| crystal | symmetry | system | method | result |
|---|---|---|---|---|
| Al6PAs5 | C2 | (100) facet, film thickness 6.0 Å | r2SCAN meta-GGA | surface energy per unit area 0.92 J m⁻² |
| Hf2SSe3 | P2_1/m | sheet, 2L | rVV10 | cleaving energy 0.40 J m⁻² |